Simulation summary

[PBEsol] NaBi(1 1 0) surface (#123), 19.2 Å slab (remark: doubtful): surface energy = 0.36 J/m2
[SevenNet-0 (machine-learned potential)] delafossite copper indium oxide(11-20) surface, 10.1 Å slab: surface energy = 0.73 J/m2
[PBEsol] α-cobalt(0001) surface (#194), 17.8 Å slab: surface energy = 2.53 J/m2 [experiment: Co (β (HCP), P63/mmc): mean surface energy = 2.1 J/m²]
[PBEsol] orthorhombic palladium diselenide(1 0 0) surface, 9.5 Å slab (remark: doubtful: it includes the strain energy of another functional's geometry): surface energy = 0.49 J/m2
[PBE] fluorite-type PtIn2(1 1 1) surface, 7.3 Å slab (remark: doubtful: it includes the strain energy of another functional's geometry): surface energy = 0.71 J/m2
[LDA] Ca2ZnSn(0 1 0) surface (#38), 8.7 Å slab (remark: doubtful: it includes the strain energy of another functional's geometry): surface energy = 0.79 J/m2
[SevenNet-l3i5 (machine-learned potential)] zinc telluride(1 1 0) surface (#216), 17.5 Å slab: surface energy = 0.22 J/m2 [experiment: surface energy = 0.56 J/m² ((110) face, fracture energy, fracture experiments)]
[PBE] La3Sn(1 1 1) surface (#221), 8.7 Å slab: surface energy = 0.76 J/m2
[PBE] ordered PbTe0.5S0.5(1 1 0) surface (#123), 12.6 Å slab: surface energy = 0.05 J/m2
[LDA] Y2Sc2InN5(1 0 0) surface (#12), 19.1 Å slab (remark: doubtful: it includes the strain energy of another functional's geometry): surface energy = 3.22 J/m2
[PBEsol] MgGeO3 (C2/m), (100) surface, 21.3 Å film: surface energy = 0.92 J/m2
[LAK] RuPtGeSi (P21), (100) surface, 9.6 Å film (remark: doubtful: it includes the strain energy of another functional's geometry): surface energy = 0.56 J/m2
[PBE+D3(BJ)] rock-salt BaS (Fm-3m), (001) surface, 12.9 Å film: surface energy = 0.46 J/m2
[PBEsol] AgInBi(0 1 0) surface (#44), 10.6 Å slab: surface energy = 0.55 J/m2
[r²SCAN] double perovskite Ba2ZnMoO6(1 1 0) surface, 11.6 Å slab (remark: doubtful: it includes the strain energy of another functional's geometry): surface energy = 0.89 J/m2
[MACE-MPA-0 (machine-learned potential)] AgIn2(10-11) surface (#164), 10.7 Å slab: surface energy = 0.47 J/m2